Calculated properties

[r2SCAN+rVV10] a shorted capacitor of polar (Pca21) Hf0.5Zr0.5O2 (001) between Mo(110) electrodes, 8 cation planes thick, ordered alloy, bcc Mo strained to fit the film, abrupt single-domain model, polarization counted from cubic fluorite, with 1/6 O removed for each outermost cation at its top interface, polarized toward the top interface (remark: the same calculation in HSE06 missed its lab check): electron barrier (interface that the polarization points away from) = 1.65 eV, electron barrier (interface that the polarization points toward) = 1.51 eV, hole barrier (interface that the polarization points away from) = 2.96 eV, hole barrier (interface that the polarization points toward) = 3.11 eV